Computed values

bare (110) face of tungsten, tricarbonyl(trimethylenemethane)ruthenium adsorbed on a full inhibitor layer of aniline (bound by aniline → C6H6N* + ½ H2; 2.7 per nm²), 1.48 nm² supercell by optB88-vdW//r²SCAN+rVV10 (remark: not checked against measurements) => molecular adsorption energy (negative if bound) -0.81 eV
bare (100) face of TiN, reaction [C2H5O]* + Mo(cht)(CO)3 → [C2H5O]Mo(cht)(CO)2* + CO (Mo(cht)(CO)3 = tricarbonyl(cycloheptatriene)molybdenum) at a full inhibitor layer of ethanol (bound by EtOH → C2H5O* + ½ H2; 6.7 per nm²), less one molecule per cell,, 1.78 nm² supercell by optB88-vdW//r²SCAN+rVV10 (remark: not checked against measurements; a spectator ligand has slipped on or left its metal) => reaction energy (from the separated reactants to the adsorbed products) 1.17 eV, reaction energy (from the separated reactants to the separated products) 1.70 eV
bare CoSi2(111), ending in a Si-Co-Si trilayer, HfCl4 adsorbed on a full inhibitor layer of aniline (bound by aniline → C6H6N* + H*; 3.6 per nm²), less one molecule per cell,, 1.10 nm² cell, gas at 10 Pa by transition-state theory on optB88-vdW//r²SCAN+rVV10 (remark: not checked against measurements; with estimated vibrations) => log10 of the equilibrium fractional coverage by the intact molecule, ignoring reactions (250 °C) -2.5
bare (0001) face of ruthenium, RuO4 adsorbed on a full inhibitor layer of butanoic acid (bound by nPrCOOH → C4H7O2* + ½ H2; 6.3 per nm²), 1.57 nm² supercell by r²SCAN+rVV10 (remark: not checked against measurements; it binds more strongly between the inhibitors; the adsorbed precursor is ionized, so this holds only at about one per cell) => molecular adsorption energy (negative if bound) -0.84 eV
a-Al₂O₃ slab with 7.2 surface OH per nm², reaction [C6H5N]H* + MoO2(acac)2 → [C6H5N]MoO2(acac)* + Hacac (MoO2(acac)2 = bis(acetylacetonato)dioxomolybdenum) at a full inhibitor layer of aniline (bound by aniline + OH* → C6H6N* + H2O; 4.5 per nm²), less one molecule per cell,, 1.11 nm² supercell by rev-vdW-DF2//r²SCAN+rVV10 (remark: not checked against measurements; crowded by its periodic images; one patch of a glass that a learned potential made; the slab has a lower form) => activation barrier (from the adsorbed state) 1.71 eV
bare TiC(100), reaction Ru(tmm)(CO)3 → C7H5O3Ru* + H* (by C-H scission; Ru(tmm)(CO)3 = tricarbonyl(trimethylenemethane)ruthenium), 1.21 nm² cell by optB88-vdW//r²SCAN+rVV10 (remark: r2SCAN+rVV10 missed its lab check on barriers) => transition-state energy (relative to the separated reactants) 0.18 eV
bare (0001) face of cobalt, reaction Hf(OiPr)4 → Hf(OiPr)3* + OiPr* (Hf(OiPr)4 = tetraisopropoxohafnium), 1.47 nm² supercell by r²SCAN+rVV10 => Hf-O distance at the transition state (a bond that the reaction breaks) 3.12 Å, lower bound on the transition state's imaginary frequency 74 cm-1
a-HfO₂ slab with 6.7 surface OH per nm², reaction [C5H7O2]* + HfCpCl3 → Cl* + [C5H7O2]Hf(C5H5)Cl2* (HfCpCl3 = trichloro(cyclopentadienyl)hafnium) at a full inhibitor layer of acetylacetone (enol) (bound by Hacac + OH* → C5H7O2* + H2O; 3.3 per nm²), less one molecule per cell,, 1.19 nm² supercell by r²SCAN+rVV10 (remark: an unconfirmed saddle; one patch of a glass that a learned potential made) => Bader charge of the reacting O atom at the transition state -1.25 e, Bader charge of the reacting Cl atom at the transition state -0.63 e
bare (111) face of copper, reaction Ru(EtCp)2 → C14H17Ru* + H* (by C-H scission; Ru(EtCp)2 = bis(ethylcyclopentadienyl)ruthenium) at a full inhibitor layer of p-toluidine (bound by toluidine → C7H8N* + ½ H2; 4.0 per nm²), 1.48 nm² supercell by r²SCAN+rVV10 => reacting C-H distance at the transition state 1.84 Å, reacting H-Cu distance at the transition state 1.61 Å, reacting C-Cu distance at the transition state 2.23 Å
amorphous Si2N2O with 1.7 NH2, 3.4 OH and 3.4 NH per nm², methoxo(methyl)bis(methylcyclopentadienyl)hafnium adsorbed, 1.18 nm² cell by transition-state theory on ωB97M-V//r²SCAN+rVV10 (remark: not checked against measurements; one patch of a glass that a learned potential made; the slab has a lower form) => Arrhenius activation energy of molecular desorption (250 °C) 1.14 eV, log10 of the rate constant of molecular desorption in s⁻¹ (150 °C) 5.2, log10 of the rate constant of molecular desorption in s⁻¹ (250 °C) 7.8, log10 of the rate constant of molecular desorption in s⁻¹ (350 °C) 9.6, log10 of the rate constant of molecular desorption in s⁻¹ (450 °C) 10.8
Cu2O(100) with 5.6 bridging OH per nm² (a model of copper's native oxide), carrying the product of O-H* + CoCp2 → O-Co(C5H5)* + CpH, H2 adsorbed, 1.43 nm² supercell by r²SCAN+rVV10 (remark: not checked against measurements; a bond of the adsorbed molecule is much longer than in the gas; the precursor's own reaction is doubtful) => molecular adsorption energy (negative if bound) -0.01 eV
amorphous SiO2 with 4.1 OH per nm², reaction O-[C5H10F3Si]* + HfCl4 → O-HfCl3* + [C5H10F3Si]Cl at a full inhibitor layer of (dimethylamino)dimethyl(3,3,3-trifluoropropyl)silane (bound by SiMe2(C2H4CF3)(NMe2) + H* → SiC5H10F3* + C2H7N; 2.1 per nm²), less one molecule per cell,, 1.45 nm² cell by r²SCAN+rVV10 (remark: one patch of a glass that a learned potential made; the slab has a lower form) => reacting Si-Cl distance at the transition state 2.51 Å, reacting Hf-O distance at the transition state 2.25 Å, reacting Si-O distance at the transition state 2.00 Å, reacting Hf-Cl distance at the transition state 2.45 Å
bare (110) face of molybdenum, reaction Ta(NtBu)(NMe2)3 → C10H26N4Ta* + H* (by C-H scission; Ta(NtBu)(NMe2)3 = (tert-butylimido)tris(dimethylamido)tantalum) at a full inhibitor layer of aniline (bound by aniline → C6H6N* + ½ H2; 2.6 per nm²), 1.54 nm² supercell by r²SCAN+rVV10 (remark: an unconfirmed saddle) => reacting C-H distance at the transition state 2.07 Å, reacting H-Mo distance at the transition state 1.93 Å, reacting C-Mo distance at the transition state 3.97 Å
amorphous Si3N4 with 4.3 NH2 and 4.3 NH per nm², reaction [C8H17O3P]H* + Ru(EtCp)2 → [C8H17O3P]Ru(EtCp)* + EtCpH (Ru(EtCp)2 = bis(ethylcyclopentadienyl)ruthenium) at a full inhibitor layer of octylphosphonic acid (bound by OctPO3H2 + NH2* → PC8H18O3* + NH3; 4.3 per nm²), 1.16 nm² cell by r²SCAN+rVV10 (remark: not checked against measurements; from a constrained structure, not a true saddle; its edge-sharing tetrahedra may be unusually reactive; one patch of a glass that a learned potential made; the slab has a lower form) => transition-state energy (relative to the separated reactants) 7.06 eV, activation barrier (from the adsorbed state) 7.68 eV
bare (110) face of NiAl, MoCl5 adsorbed on a full inhibitor layer of butanethiol (bound by BuSH → C4H9S* + ½ H2; 6.5 per nm²), 0.92 nm² supercell by transition-state theory on r²SCAN+rVV10 (remark: not checked against measurements; the adsorbed precursor is ionized, so this holds only at about one per cell; with estimated vibrations) => Arrhenius activation energy of molecular desorption (400 °C) 1.12 eV, log10 of the prefactor of molecular desorption in s⁻¹ (400 °C) 16.8, log10 of the rate constant of molecular desorption in s⁻¹ (250 °C) 6.0, log10 of the rate constant of molecular desorption in s⁻¹ (400 °C) 8.5, log10 of the rate constant of molecular desorption in s⁻¹ (550 °C) 10.0
amorphous Ta2O5 with 4.7 OH per nm², reaction MoCl5 → MoCl4* + Cl* at a full inhibitor layer of trimethoxy(propyl)silane (bound by Si(nPr)(OMe)3 + H* → SiC5H13O2* + CH4O; 1.6 per nm²), 1.27 nm² cell, gas at 10 Pa by transition-state theory on HSE06-D3(BJ)//r²SCAN+rVV10 (remark: not checked against measurements; from a constrained structure, not a true saddle; in the adsorbed product the ligand only bridges to the surface; no saddle was found; one patch of a glass that a learned potential made; the product can fall back, so it assumes a further step that takes 1 s; the slab has a lower form; with estimated vibrations) => log10 of the net rate per site in s⁻¹, ignoring competing reactions (250 °C) -2.1, log10 of the net rate per site in s⁻¹, ignoring competing reactions (400 °C) -4.6, log10 of the net rate per site in s⁻¹, ignoring competing reactions (550 °C) -6.2
Si(100)-(2×1):H with one H per dimer atom, reaction Si-H* + Mo(NtBu)2(NMe2)2 → Si-(Mo(NtBu)2(NMe2)2·H)* (Mo(NtBu)2(NMe2)2 = bis(tert-butylimido)bis(dimethylamido)molybdenum), 2.36 nm² supercell by r²SCAN+rVV10 (remark: not checked against measurements) => reaction energy (from the separated reactants to the adsorbed products) -0.50 eV
clean distorted cubic-phase TaN(100), reaction MoO2Cl2 → MoO2Cl* + Cl* at a full inhibitor layer of aniline (bound by aniline → C6H6N* + ½ H2; 3.9 per nm²), less one molecule per cell,, lateral cell area 1.54 nm², under 10 Pa of gas by transition-state theory on rev-vdW-DF2//r²SCAN+rVV10 (remark: not checked against measurements; from a constrained structure, not a true saddle; its electronic state is in doubt; the ideal slab's distortion is peculiar to this cell; with estimated vibrations) => log10 of the net rate per site in s⁻¹, ignoring competing reactions (250 °C) 4.2, log10 of the net rate per site in s⁻¹, ignoring competing reactions (400 °C) 4.2, log10 of the net rate per site in s⁻¹, ignoring competing reactions (550 °C) 4.1
4H-SiC(0001) with 1 ML of OH (one atop each surface Si), reaction O-H* + Hf(MeCp)2Me(OMe) → O-Hf(MeCp)2Me* + MeOH (Hf(MeCp)2Me(OMe) = methoxo(methyl)bis(methylcyclopentadienyl)hafnium), lateral cell area 0.98 nm², under 10 Pa of gas by transition-state theory on optB88-vdW//r²SCAN+rVV10 (remark: r2SCAN+rVV10 missed its lab check on sticking probabilities; on the hexagonally stacked one of this polytype's two terraces; with estimated vibrations) => log10 of the net rate per site in s⁻¹, ignoring competing reactions (150 °C) -12.9, log10 of the net rate per site in s⁻¹, ignoring competing reactions (250 °C) -11.3, log10 of the net rate per site in s⁻¹, ignoring competing reactions (350 °C) -10.2, log10 of the net rate per site in s⁻¹, ignoring competing reactions (450 °C) -9.4
amorphous WO3 with 4.1 OH per nm² (a model of tungsten's native oxide), carrying the product of O-H* + Mo(NtBu)2(NMe2)2 → O-Mo(NtBu)2(NMe2)* + HNMe2, reaction Mo(NtBu)2(NMe2)* + H2 → MoH(NtBu)2* + HNMe2, 1.46 nm² supercell by r²SCAN+rVV10 (remark: one patch of a glass that a learned potential made; the precursor's own reaction is doubtful) => Bader charge of the reacting Mo atom at the transition state 2.27 e, Bader charge of the reacting N atom at the transition state -1.19 e
bare (111) face of rhodium, reaction Ru(EtCp)2 → C14H17Ru* + H* (by C-H scission; Ru(EtCp)2 = bis(ethylcyclopentadienyl)ruthenium) at a full inhibitor layer of butanethiol (bound by BuSH → C4H9S* + ½ H2; 7.0 per nm²), less one molecule per cell,, lateral cell area 0.99 nm², under 10 Pa of gas by transition-state theory on rev-vdW-DF2//r²SCAN+rVV10 (remark: not checked against measurements; a higher saddle may lie on the way; its electronic state is in doubt; r2SCAN+rVV10's magnetism here may be an artefact; the reference layer relaxed to a lower form; with estimated vibrations) => Arrhenius activation energy of the reaction from the adsorbed state (250 °C) 3.78 eV, log10 of the rate constant of the reaction from the adsorbed state in s⁻¹ (250 °C) -23.4, log10 of the reverse rate constant in s⁻¹ (250 °C) 9.7, log10 of the reaction probability per collision (250 °C) -36.7
disordered RuO2 layer on Ru(0001), with 3.8 OH per nm² (a model of ruthenium's native oxide), carrying the product of O-H* + MoOCl4 → O-MoOCl3* + HCl, reaction MoOCl3* + H2 → MoHOCl2* + HCl, 1.57 nm² cell by r²SCAN+rVV10 (remark: one patch of a glass that a learned potential made) => Bader charge of the reacting Mo atom at the transition state 2.30 e, Bader charge of the reacting Cl atom at the transition state -0.43 e